Calculated properties

[PBEsol] bare Mo(110), band of the antisymmetric C-H stretch of CH3 bonded to In and Mo (one mode per cell) at the reacting site after the step InMe3 → InMe2* + Me*, 1.1 nm² cell (remark: not checked against measurements; the product may have lower forms): infrared band strength per cell for out-of-plane polarisation = 0.1 km/mol
[r²SCAN] InP (F-43m), Al on In's site at the P core of the 90° Shockley partial, Burgers vector 1/6⟨112⟩, line along ⟨110⟩, glide plane (111), core structure: glide set, with the double-period reconstruction, one defect per 16.7 Å of line (remark: this method missed its lab check in Si): segregation energy to the dislocation for charge state 0, sign chosen so that positive means attraction = 0.19 eV
[PBEsol ΔSCF on r²SCAN+rVV10 geometries] fluorinated monoclinic HfO2(001), with 7.6 bridging F per nm², surface Hf atom (bonded to 4 O and 2 F, and to Cl of the adsorbate; 1.1 Å below the adsorbate-free surface's top heavy atom) beside intact adsorbed Cl2, coverage 0.95 per nm² (remark: its lab check passed, but had no case like this; one of several forms of this termination; the surface is metastable, as it has a lower form; less sure for a transition metal in a compound): E_B(Hf 4f7/2) − E_B(substrate Hf 4f7/2) = 0.13 eV
[optB88-vdW//rev-vdW-DF2] MoOBr/MoSi2(110) (tetragonal phase, Mo/Si-terminated) (remark: the same calculation in rev-vdW-DF2 missed its lab check): adsorption energy, with more negative values meaning stronger binding = -5.45 eV, formation energy referenced to solid Mo and gas-phase HBr, H2O and H2 = -2.34 eV